DFT results

Calculations on Sr4AsS2Cl [I4/mmm] with r2SCAN+rVV10 yield a ΔHf of -2.24 eV per atom. With r2SCAN+rVV10, we obtain for Cs₃AcSb₂Te₆ [C2/m, no. 12] a ΔHf of -0.99 eV per atom.